Calculated properties

amorphous SiO₂ with 1.4 free OH per nm², ligand transfer O* + COCl2 → O-COCl* + Cl*, which hands Cl to a top Si atom (originally bonded to 4 O), 1.45 nm² surface cell by transition-state theory on HSE06-D3(BJ)//r2SCAN+rVV10 (remark: not checked against measurements; one patch of a glass that a learned potential made; the site is in a strained three-membered ring; the surface is metastable, as it has a lower form) -> log10 of the rate per vacant site in s⁻¹ for barrier crossing from the gas phase, 1 Torr and 150 °C -13.1, log10 of the rate per vacant site in s⁻¹ for barrier crossing from the gas phase, 1 Torr and 250 °C -10.5, log10 of the rate per vacant site in s⁻¹ for barrier crossing from the gas phase, 1 Torr and 350 °C -8.7, log10 of the first-order rate constant in s⁻¹ for reaction of the adsorbed reactant at 150 °C -7.6, log10 of the first-order rate constant in s⁻¹ for reaction of the adsorbed reactant at 250 °C -3.9, log10 of the first-order rate constant in s⁻¹ for reaction of the adsorbed reactant at 350 °C -1.3